{"compound": "Pt4PdMg4(001) slab", "space_group": "I4/mmm", "method": "r²SCAN", "E_vac − E_F [eV]": 5.3}
{"compound": "AlPd2Ac(001) slab", "space_group": "Cmcm", "method": "r²SCAN", "E_vac − E_F [eV]": 3.7}
{"compound": "CaF2-type In2Pt(110) slab", "method": "PBE", "E_vac − E_F [eV]": 4.3}
{"compound": "LaThN2", "space_group": "Pmmn", "system": "(102) surface", "method": "r²SCAN", "E_vac − E_F [eV]": 1.8}
{"compound": "Al2LaGe2(10-11) slab", "space_group": "P-3m1", "method": "PBE", "E_vac − E_F [eV]": 3.5}
{"compound": "TiN2", "space_group": "I4/mcm", "system": "(112) surface", "method": "PBE", "E_vac − E_F [eV]": 3.6}
{"compound": "Pt2Li5(010) slab", "space_group": "Cmmm", "method": "PBE", "E_vac − E_F [eV]": 3.1}
{"compound": "Ga3Mo2B2(010) slab", "space_group": "Cmmm", "method": "r²SCAN+rVV10", "E_vac − E_F [eV]": 4.3}
{"compound": "Nb3B2", "space_group": "P4/mbm", "system": "(110) surface", "expt.": "Nb3B2 (P4/mbm): work function = 3.35 eV (extrapolated to 0 K from linear high-temperature dependence)", "method": "PBE", "E_vac − E_F [eV]": 3.6}
{"compound": "LaGeTe(110) slab", "space_group": "I4/mmm", "method": "r²SCAN+rVV10", "E_vac − E_F [eV]": 3.7}
{"compound": "L21 AlCu2Sc(110) slab", "method": "r²SCAN+rVV10", "E_vac − E_F [eV]": 3.9}
{"compound": "AlRu2La2(100) slab", "space_group": "Immm", "method": "r²SCAN", "E_vac − E_F [eV]": 2.3}
{"compound": "Au2Ba(20-21) slab", "space_group": "P6/mmm", "method": "PBE", "E_vac − E_F [eV]": 3.3}
{"compound": "FePrSi2(010) slab", "space_group": "P21/m", "method": "r²SCAN", "E_vac − E_F [eV]": 3.7}
{"compound": "B2 PdLu(110) slab", "method": "PBE", "E_vac − E_F [eV]": 3.5}
{"compound": "β-Ni4Mo(110) slab", "system": "spin-paired calculation", "method": "r²SCAN", "E_vac − E_F [eV]": 4.5}